Simulation summary

| Formula | Symmetry | System | Functional | Remark | Calculated E<sub>gap</sub> [eV] |
|---|---|---|---|---|---|
| Fe<sub>2</sub>IrCu<sub>5</sub> | I4/mmm, tetragonal | at 8 GPa | PBE | - | 0.00 |
| SnSb<sub>2</sub>Te<sub>4</sub> | - | isolated sheet, +3% biaxial strain in its plane | HSE06@PBE | doubtful: the k-points may have missed a band edge, or a crossing of bands | 0.74 |